Simulation summary

## SiO₂ (amorphous, 4.1 surface OH per nm²), surface O atom (bonded to Si, and to Si of the adsorbate; 0.4 Å below the adsorbate-free surface's top heavy atom) beside the adsorbed product of the step O-H* + SiH2I2 → O-SiH2I* + HI, coverage 0.69 per nm²
r2SCAN on r2SCAN+rVV10 geometries results
remark: one small patch, and a learned potential made the glass; the surface is metastable, as it has a lower form; the product may have lower forms
O Bader charge (ground state): -1.63 e
Bader charge on O in the core-hole state, including the charge of the hole: -0.91 e